Computed values

We ran ωB97M-V//ωB97X-D3(BJ) on gaseous AsCl (name: arsenic monochloride) and found that its cation relaxation energy (E_relaxed − E_neutral geometry) is -0.13 eV and its ΔE for anion relaxation from the neutral equilibrium structure is -0.14 eV. We ran PBEsol + Boltzmann transport on fcc Cu(100) under a thin melt-quenched Ru layer (layer of 30 atoms per nm², mean of 2 samples, 102 Å² surface cell) (remark: the same calculation in r2SCAN missed its lab check; a learned potential made the layer; so thin a layer can crystallize, which makes the result depend on the cell) and found that its diffusivity of surface scattering, 1 - p (0 if perfectly specular) is 0.919 and its surface-scattering contribution to the resistivity–thickness product per surface, thick-film limit is 10.54 μΩ cm nm. We ran HSE06 on r²SCAN geometries on an additional Rh atom dissolved in a-SiC:H (42% H) (charge state 0, averaged over the lowest-energy site in each cell) (remark: not checked against measurements; the glass is a bond-switching model; charge or spin leaves the guest in some cells) and found that its dissolution energy with respect to a free Rh atom is -3.86 eV. We ran optB88-vdW//rev-vdW-DF2 on NH3* dissociation to NH2* + H* on F/Mo(110) with 10.7 F atoms/nm² (1.12 nm² surface supercell) (remark: the same calculation in rev-vdW-DF2 missed its lab check on clean surfaces' barriers; the layer has a lower arrangement that the search missed; the barrier may be too high, as the path starts above the reactants' lowest state) and found that its activation energy from the adsorbed reactant is 1.00 eV, its reverse activation energy relative to the separately adsorbed products is 1.42 eV and its ΔE_a,app (covered − clean), with gas-phase reference states is 0.00 eV. When tetragonal BaPtGe3 [I4mm, tetragonal] (r2SCAN lattice parameters and atomic positions) is calculated with LAK, the resistivity–mean free path product for transport along a, constant-λ approximation is 16.5 ×10⁻¹⁶ Ω m², the c-axis ρ₀λ figure of merit in the constant-mean-free-path approximation is 21.6 ×10⁻¹⁶ Ω m² and the ρ·λ (constant-MFP model, with ρ taken as 3/Tr σ) is 17.9 ×10⁻¹⁶ Ω m². We ran r²SCAN+rVV10 on the reaction O-H* + MoO2Cl2 → O-MoO2Cl* + HCl at a full inhibitor layer of 1,3-dimethylimidazol-2-ylidene (bound by IMe + H* → C5H9N2*; 0.7 per nm²) on amorphous SiO2 with 4.1 OH per nm² (1.45 nm² cell) (remark: not checked against measurements; one patch of a glass that a learned potential made; the slab has a lower form) and found that its transition-state energy relative to the separated reactants is -0.23 eV, its activation energy from the adsorbed state is 1.26 eV and its reaction energy to the adsorbed products, relative to the separated reactants is -0.33 eV. We ran r²SCAN-D4//PBE0-D3(BJ) on the gas-phase reaction IrCp(vtms)(CO) → IrCp(vtms) + CO (vtms: vinyltrimethylsilane) (remark: not checked against measurements) and found that its DH_298 (bond dissociation enthalpy) is 245.5 kJ mol⁻¹. When the reaction Zn(acac)* + Cl* → Zn vacancy + ZnCl(acac)(g) at a top Zn atom (originally bonded to 4 Cl) on δ-ZnCl2(100) (1.82 nm² cell) is calculated with HSE06-D3(BJ)//r²SCAN+rVV10 (remark: not checked against measurements), the ΔE_des of the etch product is 2.31 eV.